amorphous indium-gallium oxide (1:5 In:Ga), Ga atom (neighbours O at 1.80, 1.84, 1.90 and 2.11 Å; nearest metal Ga at 2.96 Å; 1.79 Å from the defect) at an O vacancy (charge +2; the missing O was bonded to 3 Ga; nearest metals Ga at 1.8 Å, Ga at 1.9 Å, Ga at 3.3 Å, Ga at 3.5 Å and Ga at 3.6 Å) | HSE06 on r2SCAN geometries (remark: such values missed their lab check; a learned potential made the glass; includes a lasting rearrangement of the glass) | NQCC C_Q for Ga-71: 49.0 MHz | quadrupole asymmetry parameter η: 0.71